crystal  symmetry  system  method  remark  result
hexagonal ZrB₂  P6/mmm  interstitial O atom, lowest-energy site, O coordinated by 2 B  DFT-r2SCAN  -  minimum O-B distance 1.41 angstrom; distance from O to the nearest ideal B lattice site 1.06 angstrom
(101)-oriented alpha-cristobalite SiO₂ with 4.9 Q3 Si-OH surface sites per nm²  -  band of the antisymmetric Hf-Cl stretch of Cl bonded to Hf (one mode per cell) at the reacting site after the step Zn-O-H* + HfCl4 → Zn-O-HfCl3* + HCl (earlier: ZnMe2 binds at O-H and loses Me as CH4, then H2O replaces the grafted group's Me with OH, releasing CH4), cell covering 1.6 square nanometres  DFT-PBEsol  not checked against measurements; the product may have lower forms; less sure, as it couples to atoms that were held; rough, from few k-points  infrared band strength per cell, summed over the two in-plane axes 19 km/mol
amorphous InGaZnO4 of low density (4.75 g/cm³)  -  O atom (neighbours Zn at 1.94 Å (which has 4 O), Zn at 1.94 Å (4 O), Zn at 1.98 Å (4 O), Zn at 2.05 Å (4 O)), defect-free, quenched sample 4, 1 eV broadening, energy scale calibrated to ZnO's measured peak  r2SCAN with a full core hole  such values missed their lab check; a learned potential made the glass  leading-edge position of the O K-edge XAS at σ_abs = 0.25 Mb 531.90 eV; spectral centroid Ec of the oxygen K-edge absorption in the range 528 to 548 eV 538.83 eV; location of the 1st of 3 maxima in the O K-edge absorption cross-section 534.2 eV; photon energy of O K-edge absorption peak 2 of 3 537.2 eV; energy of the 3rd of 3 absorption maxima at the oxygen K edge 545.3 eV
loss of H⁺ and H₂O from [Bi(C₆H₅N₃)(H₂O)₈]³⁺ in aqueous solution, giving [Bi(C₆H₅N₃)(OH)(H₂O)₆]²⁺  -  ligand, in any protonation state: benzotriazole  PBE0-D3(BJ)/SMD//B3LYP-D4 with no outer waters and a literature proton hydration energy  the same calculation in ωB97M-V/SMD missed its lab check; the method's mean absolute error on like measurements is 4.1 log units  ionisation constant pKa at 25 °C 1.3
Ge(111), with one H on each top Ge atom  -  etch step (*Ge)GeHCl2 → *GeH + GeCl2(g) (GeCl2 leaving), 1.25 nm² cell  HSE06-D3(BJ)//r2SCAN+rVV10 with a CCSD(T) cluster correction  r2SCAN+rVV10 missed its lab check on desorption  reaction energy ΔE with the products at infinite separation 1.22 eV
H interstitial in 1:2:4 (Ga:Sn:Zn) amorphous Ga-Sn-Zn oxide  -  -  DD-PBE0  a learned potential made the glass; not checked against measurements; a larger cell would probably lower r2SCAN's barrier at some sites  σ(Em,min) over sites, metal-bound H → OH, q = -1 0.49 eV
a-Zr₂Al₂O₇  -  reaction Zr-O + NH3 → Zr-NH2 + H-O of one molecule with one Zr-O bond, d(Zr–O) = 2.03 Å, site selected for a low-lying TS and product, Zr attacked (7 O neighbours), O leaving (1 Al + 2 Zr, at 104° and 129° to the bond)  r2SCAN+rVV10  not checked against measurements; a learned potential made the glass; other bonds change too; the search is unsure in glasses with a metal  ΔE(free molecule + empty glass → pre-reaction complex) -0.33 eV
ε-TaN(10-11), N-terminated, with one N at 0.8 Å depth replaced by Ga  -  off-site relaxation of Ga  r2SCAN+rVV10 on rescaled rev-vdW-DF2 geometries  the same calculation in rev-vdW-DF2 missed its lab check on pure metals  E_f(Ga_N), Ga reference GaH₃(g) − 3/2 H₂, removed N to NH₃(g) − 3/2 H₂ -0.18 eV; segregation energy relative to the equivalent site 4.8 Å below the surface (negative if this site is favored) -6.00 eV